Computed values

crystal & system & functional & remark & result \\
\hline
w-aluminium nitride & Hf-Hf pair (Hf_Al–Hf_Al), charge 0, spin 1, about Cs symmetry, nucleus: N with 3 Al at 1.84 to 1.88 Å and 1 Hf at 2.05 Å, 2.05 Å from the atom with the most spin, mean of 2 alike & r2SCAN on HSE06 geometries & the ground state is unsure & ¹⁴N nuclear quadrupole coupling constant -1.05 MHz; net unpaired spin inside the atomic Voronoi polyhedron 0.067 electrons \\
hexagonal boron nitride & B-N pair (B_N–N_B), at the measured lattice, charge +1, spin 1/2, about Cs symmetry, nucleus: N with 1 N at 1.34 Å and 2 B at 1.45 to 1.54 Å, with the most spin & PBEsol on HSE06 geometries & the sign means little, as η is near 1 & ¹⁴N nuclear quadrupole coupling constant 3.10 MHz \\
rutile tin(IV) oxide & Ga-N pair (Ga_Sn–N_O), charge -1, spin 1/2, about C2v symmetry, nucleus: N with 1 Ga at 2.03 Å and 2 Sn at 2.11 Å, part of the defect and with the most spin & r2SCAN on HSE06 geometries & - & ¹⁴N nuclear quadrupole coupling constant 4.15 MHz; net unpaired spin inside the atomic Voronoi polyhedron 0.929 electrons \\